{"compound": "Fe3GeC", "space_group": "C2/c", "method": "r2SCAN", "maximum spin moment within an atomic sphere [μ_B]": 2.23, "ΔE (lowest non-altermagnetic order minus lowest altermagnetic order) [meV per magnetic atom]": -17}
{"compound": "Cu9 In2 Ti1", "space_group": "R-3m", "method": "r2SCAN", "maximum spin moment within an atomic sphere [μ_B]": 0.88}
{"compound": "Co1 La1 Zn1", "space_group": "C2/m", "method": "r2SCAN", "maximum spin moment within an atomic sphere [μ_B]": 1.33}
{"compound": "Gd1 Ge2 Pd2", "space_group": "I4/mmm", "method": "r2SCAN", "maximum spin moment within an atomic sphere [μ_B]": 7.13}
{"compound": "Nb1 O4 V1", "space_group": "Cmm2", "method": "r2SCAN+U", "maximum spin moment within an atomic sphere [μ_B]": 1.51}
{"compound": "Al2 Fe1 Ti1", "space_group": "P4/mmm", "method": "r2SCAN", "maximum spin moment within an atomic sphere [μ_B]": 2.59}
{"compound": "Co2 Ir1 Y6", "space_group": "C2/m", "method": "r2SCAN", "maximum spin moment within an atomic sphere [μ_B]": 1.29}
{"compound": "C26H20Mn2N4O12P2", "space_group": "P-1", "method": "r2SCAN+rVV10", "maximum spin moment within an atomic sphere [μ_B]": 4.17}
{"compound": "K3 Na1 O8 Tc2", "space_group": "C2/m", "method": "r2SCAN", "maximum spin moment within an atomic sphere [μ_B]": 0.41}
{"compound": "Co1 Mg1 Mn1", "space_group": "P4mm", "method": "r2SCAN", "maximum spin moment within an atomic sphere [μ_B]": 3.49}
{"compound": "Fe1 Hf2 Sb1", "space_group": "P21/m", "method": "r2SCAN", "maximum spin moment within an atomic sphere [μ_B]": 1.87}
{"compound": "Al1 Fe1 Ir2", "space_group": "P4/mmm", "method": "r2SCAN", "maximum spin moment within an atomic sphere [μ_B]": 3.35}